Simulation summary

compound  case  theory  remark  result
aqueous conversion of [Cu(CN)(H2O)4]⁺ (square pyramidal, doublet, ligand bound by 1 C) to [Cu(CN)(H2O)3]⁺ (square planar, doublet, ligand bound by 1 C)  balanced by liquid water; ligand, in any protonation state: cyanide  PBE0-D3(BJ)/SMD//B3LYP-D4 with no outer waters  not checked against measurements  standard Gibbs energy change (ΔG°, 25 °C) 13.9 kJ/mol
InSb (indium(III) antimonide)  F at an interstitial site  HSE  an unsure finite-size correction; a lower state may be missing; spin-orbit coupling matters here, and is left out; a charge may not be stable; this method missed its lab check  (1+/1-) level relative to the valence band maximum 0.05 eV; (1+/1-) level's depth below the conduction band minimum 0.31 eV